## LuAgZnP2 (space group P3m1, No. 156)
DFT-PBE results
remark: doubtful
mean electron effective mass: 0.36 m_e

## MgCuGaAl3O8 (space group R3m, No. 160)
MACE-MPA-0 (machine-learned potential) results
elastic constant C44: 65.08 GPa

## ordered NiGe0.5Si0.5 (space group Pmc21, No. 26), +2.4% equibiaxial strain in (001), other strain components zero
MACE-MPA-0 (machine-learned potential) results
energy relative to the unstrained cell: 12.87 meV/atom
mean in-plane stress, positive in tension: 6.237 GPa

## WSeO6 (space group Fm-3m, No. 225)
MACE-MPA-0 (machine-learned potential) results
shear modulus (Hill average): 114.2 GPa
Young's modulus (Hill average): 281.6 GPa
highest zone-centre vibration of the computed cell: 882.1 cm⁻¹
Poisson's ratio (Hill average): 0.233
longitudinal speed of sound in a polycrystal: 7.523 km/s
transverse speed of sound in a polycrystal: 4.441 km/s

## ZrMnGa2 (space group Cmmm, No. 65)
PET-OMat-S (machine-learned potential) results
bulk modulus: 101 GPa

## MgCu2-type BaPd2, lattice parameters set to BaRh2 values
DFT (LDA) results
computed band gap: 0.00 eV

## Li3CaGaTe4 (space group P-43m, No. 215)
DFT-PBEsol results
density: 4.044 g/cm³
mean distance to the nearest neighbour: 2.730 Å
lattice constant a: 6.409 Å
mean distance from the Ca site to its 10 nearest neighbours: 3.088 Å

## Ca2OF2 (space group Cmmm), on the lattice of Sr2OF2
DFT-PBEsol results
computed smallest direct gap: 3.209 eV

## cubic perovskite CaTiO3
revTPSS results
remark: doubtful
hole mass (harmonic mean over directions): 1.132 m_e

## TiCoSi (space group P-62m, No. 189), biaxial ε_∥ = -0.5%, (0001) plane
SevenNet-0 (machine-learned potential) results
remark: without LO-TO splitting
highest zone-center phonon frequency: 397 cm-1

## Mg2SnSiO6 (space group R3)
DFT-r2SCAN results
formation energy: -2.64 eV/atom

## ordered In0.25Ga0.25Al0.5N (space group P1, No. 1)
PET-OMat-S (machine-learned potential) results
volume: 12.1 Å³/atom

## C14 ScFe2 (space group P63/mmc), no spin
DFT-PBEsol results
remark: doubtful
energy relative to the ferromagnetic start: 88.61 meV per Fe atom

## ordered ZnS0.5Se0.5 (space group P3m1, No. 156), [11-20] axis strained uniaxially by +0.75%
DFT-PBE results
lowest optical phonon at the zone centre (negative if imaginary): 60.02 cm⁻¹

## ordered In0.5Ga0.5AlO3 (space group R3, No. 146), biaxial ε_∥ = -3.6%, (10-10) plane
DFT-r2SCAN results
remark: doubtful
hole mass (harmonic mean over directions): 1.566 m_e

## CuPt-ordered InGaP2 (space group R3m), +1% biaxial strain in the (0001) plane
HSE06@PBE results
computed smallest direct gap: 1.141 eV
observed: unstrained Ga0.5In0.5P (CuPt-ordered, R3m): band gap = 1.85 eV (298 K, ordered alloy, smallest gap observed)